DFT results

With rev-vdW-DF2, we obtain for the reaction Ni(Me-amd)2* → Ni(Me-amd)* + Me-amd* on Al/Ni-terminated NiAl(110) precovered with 7.3 CH3 per nm² (1.64 nm² cell, Me-amd: N,N'-dimethylacetamidinate) a nickel-nitrogen distance in the activated complex (bond being broken) of 2.36 angstrom, a magnitude of the imaginary frequency at the transition state in the rigid-slab approximation of 44 cm-1, a net Bader charge on the adsorbate in the activated complex of -0.94 e and an E<sub>ZPE</sub>(TS) − E<sub>ZPE</sub>(IS) of -0.11 eV.